| Crystal | Space group | System | Theory | Remark | Result |
|---|---|---|---|---|---|
| low-cristobalite SiO2 (101) facet terminated by single silanols at 4.9/nm² | - | O atom (in CHCl2HfO2; bonded to C and Hf; one of 2 alike) of the adsorbed product of the step O-HfCl3* + HCOOH → O-HfCl2(O2CH)* + HCl (earlier: HfCl4 binds at O-H and loses Cl as HCl), coverage = 0.61/nm2 | r2SCAN ΔSCF on r2SCAN+rVV10 geometries | its lab check passed, but had no case like this; the product may have lower forms | core-level O 1s binding energy (from the vacuum level of the adsorbate-free surface, calibrated to one measured line) 538.53 eV; core-level O 1s binding-energy shift (relative to the substrate's own line) 0.56 eV; initial-state part of the O 1s shift (relative to the substrate's own line) 0.58 eV; final-state (screening) part of the O 1s shift (relative to the substrate's own line) -0.02 eV |
| the reaction HCl* + O* → OH* + Cl* on Ni/Si-terminated NiSi(111) precovered with 10.4 O per nm² | - | 1.16 nm² cell | harmonic transition-state theory on optB88-vdW//rev-vdW-DF2 | the same calculation in rev-vdW-DF2 missed its lab check on clean surfaces' barriers; the surface itself rearranges; the layer rearranges into a lower form than its reference; an adsorbed state may be short-lived; the layer has a lower arrangement that the search missed; the layer rearranges into a higher form than its reference, and a lower one may exist; the search may have missed a lower arrangement of the layer; may include a further rebuilding of the surface | log10 of the backward rate constant in s⁻¹ (300 °C, per site at unit coverages) 7.2 |
| In3AlAs4 | P-43m | Al-site Sn, atomically ordered alloy | HSE06 | this method missed its lab check | highest stable charge 1 e; lowest stable charge 0.00 e |
| gas-phase reaction [Hf(OMe)4]2 → 2 Hf(OMe)4 | - | - | a collision-limit estimate on PBE0-D3(BJ) | not checked against measurements | log10 of an upper bound on the high-pressure rate constant in s⁻¹ (200 °C) 4.1; log10 of an upper bound on the high-pressure rate constant in s⁻¹ (300 °C) 6.5; log10 of an upper bound on the high-pressure rate constant in s⁻¹ (400 °C) 8.2 |
| Hf0.5Zr0.5O2 (orthorhombic, (100) orientation) on Al2O3 (amorphous) | - | Hf atom (bonded to 7 O at 2.03 to 2.28 Å; 6.4 Å into the orthorhombic Hf0.5Zr0.5O2 from the interface) in a stack | PBEsol ΔSCF on HSE06 geometries | atoms' shifts narrowly missed their lab check; one small model of the interface; the alloy is an ordered stand-in; the frozen core made Hf's shifts 21% too large in test molecules | core-level Hf 4f binding-energy shift (relative to the mean line inside the orthorhombic Hf0.5Zr0.5O2) 0.03 eV; initial-state part of the Hf 4f shift (relative to the mean line inside the orthorhombic Hf0.5Zr0.5O2) 0.03 eV; final-state (screening) part of the Hf 4f shift (relative to the mean line inside the orthorhombic Hf0.5Zr0.5O2) 0.00 eV |
| 1H-MoS2 monolayer, free-standing, with two side-by-side S vacancies in the upper S plane and one Ir atom | - | adsorption site on approach from below | r2SCAN+rVV10 | this method missed its lab check | height above the sheet's mid-plane -2.65 Å |
| rutile-structured TiO2 | - | (100) film coherently strained to MoO2, space group C2, axes of the ideal rutile cell, single domain at 0 K and constant strain | PBEsol | the same calculation in r2SCAN+rVV10 missed its lab check; undoped rutile TiO2 comes out much too soft | permittivity between fields of ±1 MV/cm (normal to the film) 71.1; polarization induced by 1 MV/cm (normal to the film) 6.21 μC/cm²; energy density stored at 1 MV/cm (normal to the film) 3.13 J/cm³ |
| boron replacing one silicon atom in the outermost layer of the (210) surface of TiSi terminated by silicon and titanium | - | axes b < c < a | rev-vdW-DF2 | this method missed its lab check on pure metals | substitution energy (B taken from gaseous BH3 minus 3/2 H2, Si returned to solid Si) 0.13 eV; segregation energy (from the like site 5.0 Å deep, negative if this site is favored) 0.70 eV |
| cubic Laves phase TaBe2 | - | geometry optimized at the r²SCAN level | HSE06 | - | product ρλ of resistivity and mean free path (constant mean free path) 16.8 ×10⁻¹⁶ Ω m² |
| amorphous Al2O3 with 7.2 OH per nm² | - | surface O atom (bonded to Al, and to Si of the adsorbate; 0.1 Å below the adsorbate-free surface's top heavy atom) beside the adsorbed product of the step O-H* + SiMe3(NMe2) → O-SiMe3* + HNMe2, coverage 0.90 per nm² | HSE06 ΔSCF on r2SCAN+rVV10 geometries | its lab check passed, but had no case like this; one small patch, and a learned potential made the glass; the surface is metastable, as it has a lower form; the product may have lower forms | core-level O 1s binding energy (from the vacuum level of the adsorbate-free surface, calibrated to one measured line) 535.36 eV; core-level O 1s binding-energy shift (relative to the substrate's own line) -0.63 eV |
| zinc-blende InP | F-43m | vacancy of In, charge 0, spin 1/2, about Cs symmetry, nucleus: In with 3 P at 2.59 to 2.60 Å, with the most spin | DD-PBE0 on HSE06 geometries | a lower, rearranged state exists; the state is in doubt | net spin on the atom (in its Voronoi cell) 0.338 electrons |
| sinoite (disilicon dinitride oxide) | - | H at an interstitial site, net spin moment: 1 μB for charge 0, 0 μB for charge -1 | r2SCAN | one charge is never the lowest (negative U); one vibration describes it poorly; such values missed their lab check | Huang Rhys factor (charge 0, from the geometry of charge -1) 40; effective phonon energy (charge 0, along the 0/-1 configuration coordinate) 48 meV; Huang Rhys factor (charge -1, from the geometry of charge 0) 23; effective phonon energy (charge -1, along the 0/-1 configuration coordinate) 103 meV |
| polar orthorhombic HfO2 (space group 29) with cation-site Bi at 6.25% and compensating O vacancies on 1.56% of the O sublattice | - | no applied stress, one quasirandom Hf30Bi2O63 supercell, lowest-energy route found for polarity inversion of 32 f.u., path unconstrained | PBEsol | not checked against measurements | switching barrier 50.4 meV per formula unit |
| aqueous-phase scission of the silicon–germanium bond in SiH2(GeH3)-GeH3 (a molecular model for SiGe) by the H2F3⁻ ion | - | with 3 extra explicit water molecules and 1 M etchant, via an associative route | PBE0-D3(BJ)/SMD//B3LYP-D4 | this method missed its lab check; the change with temperature is unreliable; ωB97M-V's barriers for Ge and SiGe are far above those from measured etch rates | log10 of the Eyring rate per bond in s⁻¹ (80 °C, 1 mol/L of etchant) -3.0 |
| saddle point for H migration into the Si-terminated (111) surface of CoSi2 | - | 2.0 H/nm², most stable surface site ↔ most stable subsurface site within the top 2.58 Å | rev-vdW-DF2 | - | largest displacement of a host atom 0.49 Å; strain energy of the host lattice 0.53 eV |
| the gas-phase dissociation Si(vinyl)3 → Si(vinyl)2 + C2H3 | - | - | r2SCAN-D4//ωB97X-D3(BJ) | not checked against measurements | bond dissociation energy at 0 K 3.16 eV |